Mg2NCl [R-3m] | AFQMC on cohesion (with the RPA's size correction) | cohesive energy by AFQMC 3.749 eV per atom | share of the cohesive energy that comes from correlation 38 %
KSbO2 [C2/c] | AFQMC on cohesion (with the RPA's size correction) | cohesive energy by AFQMC 3.939 eV per atom | share of the cohesive energy that comes from correlation 52 %
ZnMg<sub>2</sub>As<sub>2</sub> [P3m1] | AFQMC on cohesion (with the RPA's size correction) | cohesive energy by AFQMC 2.68 eV per atom | share of the cohesive energy that comes from correlation 49.4 %
Sr<sub>2</sub>Ba<sub>2</sub>As<sub>2</sub>O [I4/mmm] | AFQMC on cohesion (with the RPA's size correction) | cohesive energy by AFQMC 4.07 eV per atom | share of the cohesive energy that comes from correlation 38 %